First-principles data

HSE12 gives Sn substituting for Mg in cubic MgTi3C (Pm-3m) (site fraction 1/8) a N(E) within ~0.4 eV of E_F of 0.380 states/eV per atom.
DFT (r2SCAN) gives orthorhombic LaTeO (Cmce) a N(E) within ~0.4 eV of E_F of 0.176 states/eV per atom.
TASK predicts that a two-dimensional crystal of monoclinic YGaI4 (C2/m) (1 ML) (remark: doubtful) has a conduction-band effective mass of 0.80 m_0.
hybrid DFT (HSE06) gives an orthorhombic AuIn(001) slab (Cmcm) (8.5 Å thin film) a workfunction of 4.33 eV.
AM05 predicts that a neutral Co-on-Ca antisite in CaLaCo4 (F-43m) (24-atom cell, from the pure elements) (remark: doubtful: it includes the strain energy of another functional's geometry) has an energy of formation of 1.49 eV.
DFT (PBEsol) predicts that a neutral Li interstitial in orthorhombic Sr2BeP2 (Cmc21) (calculated in a cell of 30 atoms) has a N(E) within ~0.4 eV of E_F of 0.101 states/eV per atom.
hybrid DFT (HSE06) predicts that S substituting for As (next to 4 Ga) in trigonal InGa2As3 (P31m) (site fraction 1/18) has a computed widest band gap in the vicinity of the Fermi level of 0.436 eV and a computed energy separation between the highest filled and lowest empty states of 0.000 eV.
DFT (PBEsol) gives monoclinic Ni2Fe2Co2Pd (Pm) a heat of formation of 0.07 eV per atom.
hybrid DFT (HSE06) gives a neutral Y monovacancy (site 2 of 3) in orthorhombic Y4S3O4 (Amm2) (vs. pure elements, 33 atoms/cell) (remark: doubtful: it includes the strain energy of another functional's geometry) an energy of formation of 11.60 eV.
hybrid DFT (HSE06) gives a tetragonal Pb2SeTe(001) slab (P4/nmm) (12.6 Å thin film) an E_surf of 0.13 J/m2.
PET-MAD-S 1.6 (machine-learned potential) gives a tetragonal Ru4Pt3(110) slab (I4/mmm) (5.7 Å thin film) an E_surf of 2.79 J/m2.
DFT (r2SCAN) predicts that neutral Se on the Te site in rhombohedral MgZnSeTe (R3m) (vs. pure elements, 28 atoms/cell) has an energy of formation of -0.96 eV.